DFT results

HfTiGe2O8 [Pm], S substituting for O (site 1 of 8), 12.5% S | DFT-HSE06 (remark: doubtful: the cells may differ in a second way, such as a distortion that only some of them made, so their differences needn't come from the stated change) | mean dopant–neighbour distance over the 3 closest atoms: 2.376 angstrom
MgBeSi2P4 [I-4] | optB86b-vdW (remark: doubtful: it includes the strain energy of another functional's geometry) | formation enthalpy: -0.4 eV atom⁻¹
FeCo2Ga [Fm-3m], Ir substituting for Co, 1 in 16 | SOGGA | density of states within about 0.4 eV of the Fermi energy: 0.524 states/eV per atom | spin polarization near EF: -17.58 % | total magnetic moment per cell: 39.87 Bohr magnetons | largest single-site spin moment (m_max): 2.757 Bohr magnetons
cubic ScNi₂Ga [Fm3̄m, no. 225], V_Ni⁰ defect, 32-atom cell, from the pure elements | MACE-MPA-0 (machine-learned potential) | ΔEf: 0.5 eV
tetragonal LiAl₂In₃S₄Se₄ [P4̄, no. 81] | DFT-PBEsol | harmonic average of the effective mass of holes over crystal directions: 1.399 m_e | E_mix (ref. LiIn₅S₄Se₄ and LiAl₅S₄Se₄, both P4̄2m): -10.38 meV atom⁻¹
trigonal Al₂BP₂As(112̄0) surface [P3m1, no. 156], 7.4 Å film | DFT-HSE06 (remark: doubtful: it includes the strain energy of another functional's geometry) | E_surf: 0.9 J/m^2
orthorhombic AuTlSb [Pna2₁, no. 33], Tl_Sb⁰ defect (site 2 of 2), 24-atom cell, from the pure elements | DFT-HSE06 (remark: doubtful: it includes the strain energy of another functional's geometry) | ΔEf: 0.6 eV
tetragonal MoFe₂Pt₃ [P4/mmm, no. 123] | r2SCAN-L | net magnetic moment μ: 1.1 μB/atom
ScSeS [P21], (100) surface, 3.7 Å film | DFT-PBEsol (remark: doubtful: differences from other cells or methods may come from unequal k-meshes, smearings or other settings) | E_surf: 0.6 J/m^2
monoclinic Mg₂AgInS₄ [Cm, no. 8] | LMBJ | effective mass of electrons: 0.33 m_e
trigonal NaCaYF₆ [P3, no. 143], V_F⁰ defect (next to 1 Ca, 8 F, 1 Na and 2 Y), 27-atom cell | AM05 | total magnetic moment per cell: 1 Bohr magnetons | largest single-site spin moment (m_max): 0.271 Bohr magnetons
TiNiSi₂, thin film exposing the (100) face, about 11 Å thick (on the ordered crystal's own axes), with Hf for the outermost Ti | DFT-HSE06 | workfunction: 4.2 eV
tetragonal Zr₄CoPd(101) surface [P4/mcc, no. 124], 6.2 Å film | DFT-r2SCAN | average distance from each atom to its closest neighbor: 2.583 angstrom | slab thickness between the outermost nuclei: 4.670 angstrom | minimum interatomic distance: 2.451 angstrom
rhombohedral RbAmO₂F₂(112̄0) surface [R3̄m, no. 166], 4.2 Å film | LDA+U | electron affinity χ: 3.5 eV
trigonal ordered HfS₀.₂₅Se₁.₇₅ [P3m1, no. 156] | r2SCAN+D3(BJ) | cell length a: 3.730 angstrom | lattice parameter c: 24.62 angstrom
orthorhombic PdAu₂In₆(001) surface [Immm, no. 71], 6.9 Å film | SG4 (remark: doubtful: it includes the strain energy of another functional's geometry) | E_surf: 0.8 J/m^2
monoclinic Ca₂FeMoO₆(010) surface [P2₁/c, no. 14], 8.3 Å film | DFT-PBEsol | average distance from each atom to its closest neighbor: 1.959 angstrom | slab thickness between the outermost nuclei: 7.382 angstrom | minimum interatomic distance: 1.798 angstrom
Ti3B4 [Immm], (010) surface, 8.1 Å film | MS-B86bl | workfunction: 4.1 eV
tetragonal Ti₂Rh [I4/mmm, no. 139], Nb_Ti defect, 10% Nb | DFT (LDA) | density of states within about 0.4 eV of the Fermi energy: 0.671 states/eV per atom
NaAcPo2 [R-3m] | DFT-PBEsol | static εr: 16
BaCuSi2P3 [P21/m], Al substituting for Si, 1 in 8 | DFT (LDA) (remark: doubtful: it includes the strain energy of another functional's geometry) | energy of substitution: 0.1 eV
trigonal Cd₅ZnS₅Te [P3m1, no. 156], Znᵢ⁰ defect, 36-atom cell | DFT-HSE06 | theoretical largest energy gap near the Fermi level: 0.696 eV | theoretical HOMO-LUMO energy gap ΔEHL: 0.696 eV
tetragonal YPd₄P₂ [P4₂/mnm, no. 136], V_P⁰ defect, 28-atom cell, from the pure elements | MS0 (remark: doubtful: it includes the strain energy of another functional's geometry) | ΔEf: 2.0 eV
Nb5W4Al [P4/mmm], neutral Nb vacancy (next to 4 Al, 6 Nb and 4 W), 40-atom cell, from the pure elements | optPBE-vdW (remark: doubtful: it includes the strain energy of another functional's geometry) | ΔEf: 2.3 eV